Computed values

With HISS, we obtain for a Pd-for-Hf substitution (Pd_{Hf}) in monoclinic HfO₂ (space group P2₁/c, #14) (net magnetization 1 μB (q = -1), 0 μB (q = -2), metastable geometry for q = -1) (remark: a lower electronic state was found; the carrier changes its orbital on the way; the host also self-traps holes; such barriers missed their lab check, and real ones can be far lower) a hole capture barrier from Marcus theory (initial charge state -2) of 0.17 eV.
With DD-r²SCAN, we obtain for a Ni–S defect pair (Niᵢ–S_{Si}) in diamond cubic Si (net magnetization 0 μB (q = 0), 1 μB (q = -1), metastable geometry for q = 0) (remark: it has rearranged away from the named sites; such barriers missed their lab check, and real ones can be far lower) an E_b (Marcus), electron capture, q = 0 of 0.29 eV and a hole capture barrier from Marcus theory (initial charge state -1) of 0.92 eV.